Calculated properties

Task: estimate the DFT-HSE06 result for VRuP [No. 216].
Answer: computed band-gap energy 1.14 eV

Task: estimate the DFT-r2SCAN result for CaBeGe [No. 187].
Answer: frequency increase Δω of the highest Raman mode on a linear contraction of 1% 19.0 1/cm

Q: What does DFT-r2SCAN give for ordered Cd₀.₅Zn₀.₅MoN₂ [No. 164]?
A: The magnetization M is 0.00 μB/atom.

Task: estimate the DFT-HSE06 result for PtSn₂O₆ [No. 136] (temperature: 300).
Answer: highest principal lattice thermal conductivity at 300 K from the Peierls–Boltzmann equation with the HSE06 hybrid functional 54.20 W/mK, Tr(κ_L)/3 of the isotope-pure crystal at 300 K from the phonon Boltzmann equation with HSE06 43.21 W/mK, proportion of heat-carrying phonon scattering due to 4-phonon interactions at 300 K (Peierls-Boltzmann equation, HSE06 hybrid functional) 4.3 %, HSE06 BTE mean free path Λ_50 at 50% thermal conductivity accumulation at 300 K 117.4 nm, a-axis lattice thermal conductivity at 300 K (BTE, HSE06) 34.81 W/mK and lattice thermal conductivity along the b axis at 300 K from the Boltzmann transport equation with HSE06 34.81 W/mK

Q: What does DFT-r2SCAN give for AlHF₂ [No. 9]?
A: The density is 2.70 g/cm3 and the cohesive energy of the solid is 4.49 eV/atom.

Task: estimate the r2SCAN, from the Fermi surface result for FeCo₃Ni₄ [No. 139].
Answer: direction-averaged plasma frequency 6.84 eV

Q: What does DFT-r2SCAN give for the Ti₃Si(0001) surface [No. 194]?
A: The WF is 4.34 eV.

Q: What does DFT-r2SCAN give for HoNbO3 [Ima2]?
A: The density is 8.13 g/cm3.

Task: estimate the DFT-r2SCAN result for orthorhombic CaMoO₃.
Answer: magnetization M 0.00 μB/atom

Task: estimate the r2SCAN+rVV10 result for PbPtSe [No. 29].
Answer: E_form -0.45 eV/atom

Q: What does HSE06+D3 give for InGeSe [No. 164]?
A: The density is 5.63 g/cm3 and the energy relative to competing phases is 223 meV per atom.

Task: estimate the DFT-r2SCAN result for HgSnF6 [P-1].
Answer: B_0 51 GPa

Task: estimate the DFT-PBEsol result for Ca2Y3N4 [R-3m].
Answer: magnetization M 0.00 μB/atom

Q: What does a thermal average over PBEsol's bands (fitted to HSE06's, with spin-orbit coupling) give for ordered BeTe₀.₇₅S₀.₂₅ [No. 121] (carriers: holes)?
A: The conductivity effective mass of holes from the HSE06 band structure is 0.545 m_e.

Task: estimate the full matrix elements in PBEsol, on HSE06's bands result for Al3Si10P3 [Pmm2] (carriers: holes).
Answer: hole mobility calculated with full matrix elements 420 cm²/(V s)

Q: What does perturbation theory (r2SCAN) give for AgCuSiTe₃ [No. 9] (temperature: 600, bands: hse06, carriers: electrons, doping: 19)?
A: The ion-clamped dielectric constant passed to AMSET is 11.5.